DFT results

YTaSe4 (space group #15)
functional: PBEsol
calculated VBM–CBM gap: 0.00 eV

SrNiF4, (010) surface slab, around 7 Å in thickness, indices relative to the ordered structure's axes, outermost F exchanged for Br
functional: r2SCAN
VBM depth below vacuum: 7.24 eV

Li2PbGeSe4 (space group #121)
functional: SevenNet-l3i5 (machine-learned potential)
lowest Γ-point phonon frequency excluding acoustic modes (imaginary reported as negative): 14.17 cm⁻¹

(10-10) Y3ZnGa2 surface (space group #164), 4.3 Å thick film
functional: LDA
remark: doubtful
N(E) within ~0.2 eV of E_F: 0.845 states/eV per atom

Ti3Pd2PtGe2Si (space group #38)
functional: PET-OMat-S (machine-learned potential)
formation enthalpy: -0.76 eV per atom

Pb4Sn2S3Te3 (space group #156), point defect Li_Sn (next to 3 S and 3 Te), sublattice concentration 1/6
functional: r2SCAN
ΔE_sub: -1.33 eV

NaCl-type SnSe
functional: PBEsol
remark: doubtful: the k-mesh, or the interpolation on it, may be too coarse
lattice parameter a: 5.933 angstrom
experimental value: a = 6.02 Å (cF8)

Y8AsP3Te4 (space group #166), point defect La_Y (next to 1 As, 2 P and 3 Te), sublattice concentration 1/16
functional: r2SCAN
N(E) within ~0.4 eV of E_F: 0.351 states/eV per atom

CaTi2WO8 (space group #12)
functional: HSEsol+SOC
calculated VBM–CBM gap: 3.47 eV

Y4Ni3Bi8 (space group #115), neutral point defect V_Ni (site 3 of 3), pure-element reservoirs, 30-atom supercell
functional: PBEsol
energy of formation: 0.51 eV

Cu2ZrF8 (space group #97)
functional: r²SCAN+D3(BJ)-ATM
atomic volume: 12.6 Å^3/atom

Fe2ZnAl (space group #123), neutral point defect Zn_Al, pure-element reservoirs, 32-atom supercell
functional: HSE06
remark: doubtful: it includes the strain energy of another functional's geometry
energy of formation: 0.35 eV

NbW2MoB4 (space group #38), neutral point defect V_B (site 3 of 3), 24-atom simulation cell
functional: PBEsol
remark: doubtful: the average over energy may be far from the value at the Fermi level itself, and can even change the other way
N(E) within ~0.4 eV of E_F: 0.388 states/eV per atom

(010) SrCaGa2 surface (space group #38), 4.1 Å thick film
functional: PBEsol
surface energy: 0.65 J/m²

NbRu5Al4 (space group P4/mmm)
functional: HSEsol+SOC
calculated VBM–CBM gap: 0.00 eV

SrPd4Si4, (100) film, about 8 Å thick (on the ordered crystal's own axes), with Pt for the outermost Pd
functional: HSE12s+SOC
calculated VBM–CBM gap: 0.00 eV